monoclinic GeNi<sub>2</sub>Si (P2<sub>1</sub>/m), +2% biaxial strain in the (001) plane, other dimensions held by DFT-LDA => computed band gap 0.0 eV
cubic O<sub>6</sub>SnSr<sub>2</sub>Ti (Fm-3m) by MACE-MPA-0 (machine-learned potential) => bulk modulus 153 GPa